First-principles data

We ran mBEEF on a neutral missing Al atom (site 6 of 8) in Ir-Rh-Al compound IrRh2Al8 (space group P1) (33-atom cell) and found that its density of states within about 0.4 eV of the Fermi energy is 0.327 states/eV per atom.
When neutral antisite Ga on the In sublattice (site 1 of 2) in indium gallium aluminum nitride (In2GaAl5N8) (space group Cm) (32-atom cell, from the pure elements) is calculated with DFT-LDA (remark: doubtful: it includes the strain energy of another functional's geometry), the energy of formation is -1.35 eV.